{"formula": "LaGe2", "sg": "Cmcm", "xc": "r2SCAN", "ΔE_f [eV per atom]": -0.65}